Calculated properties

compound  system  method  remark  stable charge state at the VBM of amorphous InGaZnO4 [e]  most stable charge state when EF lies at the CBM of a-InGaZnO4 [e]
an O vacancy near the interface of amorphous Al2O3 on amorphous InGaZnO4  3.8 Å into the amorphous InGaZnO4 from interface 1, at a site bonded to 3 Ga  TASK  one site in one model; shallow levels aren't counted; a nearby site is lower; a lower state of another sort isn't counted; a lower structure may be missing  2  0.00
oxygen vacancy (V_O) close to the interface between amorphous HfO2 and amorphous InGaZnO4  z = 4.0 Å into a-InGaZnO4 (z = 0 at interface 1), bonding neighbors: 3 Ga  HISS  one site in one model; shallow levels aren't counted; includes a wider rearrangement of the stack; a lower structure may be missing  2  0.00
N in place of O near the interface of amorphous SiO2 atop amorphous InGaZnO4 in model 2  6.4 Å deep in a-InGaZnO4, measured from interface 1  HSE06  one site in one model; shallow levels aren't counted; includes a wider rearrangement of the stack  4  -1